compound; method; remark; result
isolated Cu(ads) on biaxially strained Au(111) (ε = −1.5%, compressive); transition-state theory on RPBE with r2SCAN+rVV10's prefactor; "not checked against measurements; only a scale, as the barrier is under 3 kT"; "single-path hopping rate in the most favorable direction at 100 °C 1.4e+11 s⁻¹; single-path hopping rate in the most favorable direction at 250 °C 3.2e+11 s⁻¹; single-path hopping rate in the most favorable direction at 400 °C 5e+11 s⁻¹"
a single Na adatom on Ru(0001), with a full layer of H in fcc hollows; transition-state theory on r2SCAN+rVV10; this method missed its lab check on barriers; "single-path hopping rate in the most favorable direction at 25 °C 4.9e+10 s⁻¹; single-path hopping rate in the most favorable direction at 100 °C 1.2e+11 s⁻¹"
Pd adatom on Ti(0001); transition-state theory on r2SCAN+rVV10 with PBEsol's prefactor; "this method missed its lab check on barriers; only a scale, as the barrier is under 3 kT"; single-path hopping rate in the most favorable direction at 400 °C 1.9e+11 s⁻¹
a single In adatom on Nb(110); transition-state theory on PBEsol with r2SCAN+rVV10's prefactor; the same calculation in r2SCAN+rVV10 missed its lab check on barriers; "single-path hopping rate in the most favorable direction at 25 °C 4.6e+09 s⁻¹; single-path hopping rate in the most favorable direction at 100 °C 1.4e+10 s⁻¹; single-path hopping rate in the most favorable direction at 250 °C 5e+10 s⁻¹"
W monomer on Ta(110) with a quarter of the first-layer atoms replaced by Ti; transition-state theory on r2SCAN+rVV10 with PBEsol's prefactor; "not checked against measurements; the slab's magnetism may be an artefact; the added element's arrangement is assumed"; "single-path hopping rate in the most favorable direction at 25 °C 0.0051 s⁻¹; single-path hopping rate in the most favorable direction at 100 °C 4.3 s⁻¹; single-path hopping rate in the most favorable direction at 250 °C 9400 s⁻¹; single-path hopping rate in the most favorable direction at 400 °C 670000 s⁻¹"
isolated Au(ads) on biaxially strained Co(0001) (ε = −1.5%, compressive); transition-state theory on RPBE; "not checked against measurements; only a scale, as the barrier is under 3 kT"; "single-path hopping rate in the most favorable direction at 25 °C 7.1e+10 s⁻¹; single-path hopping rate in the most favorable direction at 100 °C 1.2e+11 s⁻¹; single-path hopping rate in the most favorable direction at 250 °C 2.1e+11 s⁻¹; single-path hopping rate in the most favorable direction at 400 °C 3e+11 s⁻¹"
a single P adatom on Mo(100); transition-state theory on RPBE with PBEsol's prefactor; the same calculation in r2SCAN+rVV10 missed its lab check on barriers; "single-path hopping rate in the most favorable direction at 25 °C 7.5e-16 s⁻¹; single-path hopping rate in the most favorable direction at 100 °C 3.2e-10 s⁻¹; single-path hopping rate in the most favorable direction at 250 °C 0.00083 s⁻¹; single-path hopping rate in the most favorable direction at 400 °C 3.0 s⁻¹"
single Pt adatom on 3% biaxially tensile-strained Ag(111); transition-state theory on r2SCAN+rVV10; "not checked against measurements; only a scale, as the barrier is under 3 kT"; "single-path hopping rate in the most favorable direction at 25 °C 1.9e+11 s⁻¹; single-path hopping rate in the most favorable direction at 100 °C 3.1e+11 s⁻¹; single-path hopping rate in the most favorable direction at 250 °C 5.3e+11 s⁻¹; single-path hopping rate in the most favorable direction at 400 °C 7.1e+11 s⁻¹"
Mo monomer on Al(111) with a quarter of the first-layer atoms replaced by W; transition-state theory on PBEsol with r2SCAN+rVV10's prefactor; "not checked against measurements; a lower route may have been missed; the adatom is partly embedded, or the surface buckles under it; the added element's arrangement is assumed"; "single-path hopping rate in the most favorable direction at 25 °C 7.7e-28 s⁻¹; single-path hopping rate in the most favorable direction at 100 °C 8.9e-20 s⁻¹; single-path hopping rate in the most favorable direction at 250 °C 1.4e-10 s⁻¹; single-path hopping rate in the most favorable direction at 400 °C 1.7e-05 s⁻¹"
Cl adatom on Pd(111); transition-state theory on r2SCAN+rVV10 with PBEsol's prefactor; "this method missed its lab check on barriers; the slab's magnetism may be an artefact"; "single-path hopping rate in the most favorable direction at 25 °C 2.9e+09 s⁻¹; single-path hopping rate in the most favorable direction at 100 °C 1.2e+10 s⁻¹; single-path hopping rate in the most favorable direction at 250 °C 6.1e+10 s⁻¹; single-path hopping rate in the most favorable direction at 400 °C 1.5e+11 s⁻¹"
single Ru adatom on 1.5% biaxially tensile-strained Ni(111); transition-state theory on r2SCAN+rVV10 with RPBE's prefactor; "not checked against measurements; only a scale, as the barrier is under 3 kT"; "single-path hopping rate in the most favorable direction at 250 °C 2.4e+11 s⁻¹; single-path hopping rate in the most favorable direction at 400 °C 4e+11 s⁻¹"
a single Co adatom on two layers of pseudomorphic Ru on Ir(111); transition-state theory on PBEsol with r2SCAN+rVV10's prefactor; "not checked against measurements; the added element's arrangement is assumed"; "single-path hopping rate in the most favorable direction at 25 °C 2.3e+06 s⁻¹; single-path hopping rate in the most favorable direction at 100 °C 3.9e+07 s⁻¹; single-path hopping rate in the most favorable direction at 250 °C 1e+09 s⁻¹; single-path hopping rate in the most favorable direction at 400 °C 6.1e+09 s⁻¹"
W adatom on Zn(0001); transition-state theory on r2SCAN+rVV10; this method missed its lab check on barriers; "single-path hopping rate in the most favorable direction at 25 °C 0.012 s⁻¹; single-path hopping rate in the most favorable direction at 100 °C 11 s⁻¹; single-path hopping rate in the most favorable direction at 250 °C 24000 s⁻¹; single-path hopping rate in the most favorable direction at 400 °C 1.7e+06 s⁻¹"
a single Au adatom on bare wurtzite ZnO(10-10); transition-state theory on PBEsol with r2SCAN+rVV10's prefactor; the same calculation in r2SCAN+rVV10 missed its lab check on barriers; "single-path hopping rate in the most favorable direction at 25 °C 7.4e+08 s⁻¹; single-path hopping rate in the most favorable direction at 100 °C 3.4e+09 s⁻¹; single-path hopping rate in the most favorable direction at 250 °C 1.9e+10 s⁻¹; single-path hopping rate in the most favorable direction at 400 °C 5e+10 s⁻¹"
single Ag adatom on 3% biaxially tensile-strained W(110); transition-state theory on PBEsol with r2SCAN+rVV10's prefactor; not checked against measurements; "single-path hopping rate in the most favorable direction at 25 °C 6e+07 s⁻¹; single-path hopping rate in the most favorable direction at 100 °C 3.7e+08 s⁻¹; single-path hopping rate in the most favorable direction at 250 °C 3e+09 s⁻¹; single-path hopping rate in the most favorable direction at 400 °C 9.4e+09 s⁻¹"